DFT results

Task: estimate the r²SCAN+rVV10 result for a gain peak (mostly the antisymmetric N-C stretch of CH2 bonded to C and N; the higher in wavenumber of 2 such) in the infrared difference spectrum (after less before, reacting groups only, field normal to the surface, 20 cm-1 line width) of the step Si-H* + Hf(NEt2)4 → Si-Hf(NEt2)3* + HNEt2 on Si(100)-(2×1):H with one H bonded to each Si of every dimer (computational cell 1.2 nm² in area) (remark: not checked against measurements; the product may have lower forms).
Answer: increase in IIR per cell, reported as one line of the same peak amplitude 34 km/mol